First-principles data

1. CaAs [P-62m], start: HSE06: GW (G0W0@HSE06) theoretical energy gap 0.80 eV
2. KCaInAs2 [I-4m2]: HSEsol theoretical energy gap 0.73 eV
3. MnPdF5 [C2/c]: r²SCAN+U theoretical energy gap 1.21 eV
4. VFeCo2 [P4/mmm]: DFT (r2SCAN) theoretical energy gap 0.00 eV
5. MgSiF6 [Fm-3m]: PBE0 theoretical energy gap 10.75 eV
6. ReB2 [R-3m]: DFT (r2SCAN) theoretical energy gap 0.00 eV
7. Ba2CuO2Cl [R-3m]: r²SCANh theoretical energy gap 3.50 eV
8. BiAu3S3 [P6_3]: hybrid DFT (HSE06) theoretical energy gap 1.53 eV
9. Ca2AgBi [P2_1/m]: r²SCAN+rVV10 theoretical energy gap 0.30 eV
10. NaNbS2 [P6_3/mmc]: HSE06+D3 theoretical energy gap 1.18 eV
11. SnICl [Pnma]: hybrid DFT (HSE06) theoretical energy gap 3.15 eV
12. BaCdS2 [Pnma]: hybrid DFT (HSE06) theoretical energy gap 2.64 eV